PtNi3 (Cmmm, orthorhombic), under +3% shear between [010] and [100] / PBE / DOS within ~0.2 eV of EF 1.587 states/eV per atom / degree of spin polarisation around EF -71.03 % / maximum local spin moment 0.818 Bohr magnetons / energy relative to the unstrained structure 4.410 meV/atom / stress in shear 3.810 GPa
ordered Mg0.375Cd0.375Zn0.25S (C2/m, monoclinic) / vdW-DF-cx (remark: doubtful) / average electron effective mass 0.26 m₀
ordered AlP0.5As0.5 (R3m, rhombohedral), uniaxial strain ∥ [1-100]: -1.5%, transverse dimensions constant / GW (G0W0@PBE) / calculated bandgap energy 1.91 eV
B5P3AsSb (R3m, rhombohedral) / LDA (remark: doubtful: it includes the strain energy of another functional's geometry) / formation energy -0.09 eV per atom
Al2SeS (P-6m2), -0.75% biaxial strain in the (0001) plane / GW (G0W0@PBE) / calculated bandgap energy 2.16 eV
LaPd2Si3 (P6/mmm), on the lattice of LaPd2Ga3 / PBEsol / average nearest-neighbor distance ⟨dNN⟩ 2.720 Å / average Si-site bond length (8 nearest neighbors) 2.669 Å
ordered YSc0.5In0.5N2 (P2/m, monoclinic) / LDA / V/N 12.9 Å³ per atom
ordered Mg0.5Cd0.5SnO3 (R3, rhombohedral), under biaxial strain of +1.5% in the (11-20) plane, other dimensions fixed / PBE / mean in-plane stress σ∥ (positive = tensile) 4.050 GPa
Cs2VCl3Br3 (R3m, rhombohedral), under an applied pressure of 3 GPa / PBEsol / unit-cell parameter a 6.973 Å / unit cell dimension c 16.98 Å / density ρ 4.618 g/cm^3 / average nearest-neighbor distance ⟨dNN⟩ 2.605 Å / average V-site bond length (6 nearest neighbors) 2.370 Å
In4Cl3Br (P4/mmm), at 3 GPa / optB88-vdW (remark: doubtful) / hole effective mass (harmonic mean over directions) 0.210 m₀
trigonal GST-147 / PBE (remark: doubtful: it includes the strain energy of another functional's geometry) / formation energy -0.12 eV per atom [experiment: formation enthalpy -135.32 kJ/mol (layered tetradymite-like, 298 K, silver-saturated, extrapolated from 455-505 K, EMF of galvanic cells)]
Zr3VS8 (P2/m, monoclinic) / PBE+D3(BJ) / magnetic moment 0.08 μB per atom
ordered In0.6Al0.4Sb (Imm2, orthorhombic) / PBEsol / formation energy -0.08 eV per atom
ordered Sr0.5Ca0.5 (P4/mmm, tetragonal) / SevenNet-0 (machine-learned potential) / frequency of the lowest Γ-point optical mode (negative values denote imaginary frequencies) 78.77 1/cm
Nb2MnFe (P4/mmm, tetragonal), with the lattice vectors of V2MnFe / PBEsol / average nearest-neighbor distance ⟨dNN⟩ 2.454 Å / average Nb-site bond length (8 nearest neighbors) 2.455 Å
YAl2 (yttrium dialuminide) (Fd-3m, cubic) / PET-OMat-S (machine-learned potential) / shear modulus (VRH average) 61.52 GPa / E_Hill 145.0 GPa / c11 163.8 GPa / c12 30.89 GPa / c44 58.43 GPa / Poisson's ratio (Voigt–Reuss–Hill average) 0.179 [experiment: C11 171 GPa]